Simulation summary

Q: What does r2SCAN+rVV10 give for the potassium magnesium phosphide KMgP (P4/nmm)?
A: The magnetic moment is 0.00 μB per atom.